a regular Si-O bond near the interface of SiO2 on Si(001), 0.7 Å into the amorphous SiO2 from interface 1, total charge 0, reaction: among the atoms of Si-O + HCl, a step that breaks Cl-H and forms Si-Cl and O-H by r²SCAN (remark: one path at one site in one model; a more direct path may be much lower; only H's modes are counted; not checked against measurements) → zero-point energy contribution to the forward reaction barrier for hydrogen (¹H) 0.064 eV, forward-barrier shift from zero-point motion with deuterium 0.045 eV, zero-point correction to the reverse barrier with hydrogen -0.022 eV, change in reverse barrier height due to zero-point energy, D case -0.016 eV, ΔE_ZPE (reaction, H) 0.086 eV, ZPE correction to ΔE_rxn with D in place of H 0.061 eV